| formula | space group | case | theory | remark | result | expt. |
|---|---|---|---|---|---|---|
| LaRhIn2 | Cmcm | - | DFT (r2SCAN) | - | theoretical density 8.43 g/cc; E_compound − E_competing phases -47 meV atom⁻¹; atomisation energy per atom 4.31 eV/atom; D(E_F) 0.40 per eV per atom | - |
| LuNiAs | No. 194 | - | DFT (r2SCAN) | - | G 63 GPa; Young's modulus 162 GPa | - |
| K₂Mn₅Cl₁₂ | No. 12 | - | r2SCAN+U+rVV10 | the magnetic order is undecided | maximum atomic magnetic moment μ_max 4.51 Bohr magnetons; J_s 0.00 T; E(lowest non-FM order) − E(FM) -1 meV per magnetic atom | - |
| (H₃O)HPCl₃ | No. 1 | - | r2SCAN+D4 | - | magnetic moment 0.00 μ_B/atom | - |
| La2Ni2I | C2/m | - | DFT (r2SCAN) | - | atomic volume 26.5 Å^3/atom | - |
| AuVF₇ | No. 1 | - | r2SCAN+U | - | magnetic moment 0.00 μ_B/atom | - |
| α-LiAlO₂ | No. 166 | - | DFT (r2SCAN) | - | theoretical density 3.42 g/cc; atomisation energy per atom 5.68 eV/atom | density 3.401 g/cm³ (α) |
| BaTi₂P₂ | No. 139 | - | DFT (r2SCAN) | - | formation energy per atom -1.18 eV/atom | - |
| ordered Cs₀.₅Na₀.₅FeO₂ | No. 7 | - | DFT (r2SCAN) | - | formation energy per atom -1.73 eV/atom | - |
| Mn3Ir4 | I4/mmm | - | DFT (r2SCAN) | - | theoretical density 16.19 g/cc; E_compound − E_competing phases 21 meV atom⁻¹; atomisation energy per atom 5.84 eV/atom; D(E_F) 0.63 per eV per atom | - |
| FeOF | No. 31 | start: r²SCAN | DFT (r2SCAN) | - | band gap of the r2SCAN starting point for G0W0 1.82 eV | - |
| Yb₃Mg₃Al₂Sn | No. 189 | - | DFT (r2SCAN) | - | formation energy per atom -0.35 eV/atom | - |